Computed values

[GGA-PBEsol] hexagonal Ti5Si3, neutral titanium vacancy (VTi) (8-fold site), supercell size: 32 atoms: density of states within about 0.4 eV of the Fermi level = 0.726 states/eV per atom
[GGA-PBEsol] rhombohedral ScAlO3 (scandium aluminum oxide) (R3c), substitutional germanium impurity at the aluminum site (GeAl), on 1 of 8 sublattice sites: net spin moment of the cell = 0.998 μB, largest spin moment on one atom = 0.330 μB
[GGA-PBEsol] cubic C (Fd-3m), (111) surface, 8.2 Å layer with hydrogen surface passivation: electron affinity = 0.82 eV
[PBE+D3(BJ)] monoclinic CuGaI4 (copper gallium iodide) (C2/m), freestanding sheet, 2-layer stack: work function = 4.98 eV
[GGA-PBEsol] rhombohedral SrHfSb2 (strontium hafnium antimonide) (R-3m), substitutional silicon impurity at the antimony site (SiSb), on 1 of 14 sublattice sites: substitution energy = 1.03 eV
[GGA-PBEsol] tetragonal FeN (iron nitride) (I-4m2), neutral hydrogen interstitial defect (H_i), 32-atom simulation cell, +2.4% equibiaxial strain parallel to (001): largest shift of a host atom = 0.985 Å
[GGA-PBE] monoclinic ordered Ta0.5Nb0.5Al3 (C2/m), (010) surface, 3.8 Å thin film: work function = 3.85 eV
[LDA] cubic RuGe2 (ruthenium germanide) (Fm-3m) (remark: doubtful: it includes the strain energy of another functional's geometry): formation energy = -0.03 eV per atom
[LDA] trigonal Cd3SSe2 (P-3m1), substitutional antimony impurity at the sulfur site (SbS), on 1 of 4 sublattice sites: substitution energy = 1.91 eV
[r²SCAN] 3C-Ag (remark: doubtful): density of states within about 0.4 eV of the Fermi level = 0.256 states/eV per atom
[GGA-PBE] rhombohedral MgTiNi2Bi2 intermetallic (R3m), (11-20) surface, 6.4 Å thin film: surface energy = 1.10 J/m²
[revPBE] VO2(B), (001) surface, 18.5 Å thin film: work function = 4.49 eV [observed: VO2 (P21/c): work function = 4.81 eV]